Computed values

At the r2SCAN level, ordered Ca-for-Ru substitution (1 per 16 Ru sites) in Ru in No. 194 (charge-neutral Ru15Ca cell with P-6m2 symmetry, under [0001] uniaxial tensile stress, remaining stresses zero) (remark: run without spin, though a magnetic state lies lower at the highest stress) shows a transverse strain ε⊥ orthogonal to [2-1-10] and the load under an applied tensile strain of 15% of -2.8 %, a transverse strain ε⊥ orthogonal to [2-1-10] and the load under an applied tensile strain of 17.5% of -3.2 % and a transverse strain ε⊥ orthogonal to [2-1-10] and the load under an applied tensile strain of 20% of -3.6 %.
According to r2SCAN, TaAl3 in I4/mmm (D022 structure, in compression along [110], other stresses relaxed) (remark: past the first instability in r2SCAN) has an ε_trans along [001] at ε_axial = −26% of 4.5 %, an ε_trans along [001] at ε_axial = −28% of 4.9 % and an ε_trans along [001] at ε_axial = −30% of 5.5 %.
At the r2SCAN level, ordered P-for-Mo substitution (1 per 16 Mo sites) in Mo in No. 229 (charge-neutral Mo15P cell with Pm-3m symmetry, uniaxial tensile loading along [100], all other stress components relaxed to zero) shows a transverse strain ε⊥ orthogonal to [010] and the load under an applied tensile strain of 1% of -0.3 %, a transverse strain ε⊥ orthogonal to [010] and the load under an applied tensile strain of 2.5% of -0.7 %, a transverse strain ε⊥ orthogonal to [010] and the load under an applied tensile strain of 5% of -1.4 %, a transverse strain ε⊥ orthogonal to [010] and the load under an applied tensile strain of 7.5% of -2.2 %, a transverse strain ε⊥ orthogonal to [010] and the load under an applied tensile strain of 10% of -2.9 % and a transverse strain ε⊥ orthogonal to [010] and the load under an applied tensile strain of 12.5% of -3.7 %.